Computed values

crystal	space group	system	functional	remark	result
wurtzite GaN	-	complex formed by As replacing N and a F interstitial defect, q = -1	r2SCAN meta-GGA	such values missed their lab check, which had only other elements	initial-state shift in Ga 2p core-electron binding energy (ΔCEBE) from its perfect-crystal value, for a single atom 0.2 Å from the defect center -0.63 eV; initial-state shift in Ga 2p core-electron binding energy (ΔCEBE) from its perfect-crystal value, for a single atom 3.1 Å from the defect center -0.36 eV; initial-state chemical shift of the Ga 2p binding energy with respect to the defect-free host, averaged over 2 atoms located 3.2 Å from the center of the defect -0.56 eV; initial-state chemical shift of the Ga 2p binding energy with respect to the defect-free host, averaged over 3 atoms located 3.5 Å from the center of the defect -0.14 eV; initial-state shift in Ga 2p core-electron binding energy (ΔCEBE) from its perfect-crystal value, for a single atom 4.4 Å from the defect center -0.30 eV
β-Ga2O3	C2/m	interstitial H next to interstitial O, charge +1, on the O site with 3 Ga at 1.84 to 1.94 Å	r2SCAN meta-GGA	such values missed their lab check, which had only other elements	initial-state shift in Ga 2p core-electron binding energy (ΔCEBE) from its perfect-crystal value, for a single atom 2.3 Å from the defect center 0.75 eV; initial-state shift in Ga 2p core-electron binding energy (ΔCEBE) from its perfect-crystal value, for a single atom 2.4 Å from the defect center 0.36 eV; initial-state shift in Ga 2p core-electron binding energy (ΔCEBE) from its perfect-crystal value, for a single atom 2.6 Å from the defect center 0.63 eV; initial-state ΔEB(Ga 2p), defective minus perfect crystal, for a single atom 2.9 Å from the defect centre (lower signed value of 2 site types there) 0.39 eV; initial-state Ga 2p core-level binding energy shift relative to the pristine crystal for an atom 2.9 Å from the defect center (higher value of 2 inequivalent site types at that distance) 0.64 eV; initial-state shift in Ga 2p core-electron binding energy (ΔCEBE) from its perfect-crystal value, for a single atom 3.4 Å from the defect center 0.50 eV
zinc-blende GaAs	F-43m	O on As's site, charge +1	r2SCAN meta-GGA	such values missed their lab check, which had only other elements; one k-point can split like atoms by about 0.3 eV	initial-state chemical shift of the Ga 2p binding energy with respect to the defect-free host, averaged over 3 atoms located 2.0 Å from the center of the defect 0.80 eV; initial-state shift in Ga 2p core-electron binding energy (ΔCEBE) from its perfect-crystal value, for a single atom 3.4 Å from the defect center 0.90 eV; initial-state chemical shift of the Ga 2p binding energy with respect to the defect-free host, averaged over 2 atoms located 4.3 Å from the center of the defect 0.09 eV
InGaZnO4	P2/m	Al on Zn's site next to Li on Zn's site, Ga and Zn ordered in rows, charge 0	r2SCAN meta-GGA	such values missed their lab check, which had only other elements	mean Ga 2p BE shift vs. defect-free bulk in the initial-state approximation (2 atoms 2.8 Å from the defect centre, lower-valued of 2 groups at this distance) -0.01 eV; initial-state ΔEB(Ga 2p) w.r.t. perfect crystal (avg. of 2 atoms at r = 2.8 Å from defect center, higher-valued of 2 site types at this r) 0.19 eV; initial-state chemical shift of the Zn 2p binding energy with respect to the defect-free host, averaged over 2 atoms located 3.6 Å from the center of the defect -0.04 eV; initial-state shift in Zn 2p core-electron binding energy (ΔCEBE) from its perfect-crystal value, for a single atom 4.9 Å from the defect center 0.17 eV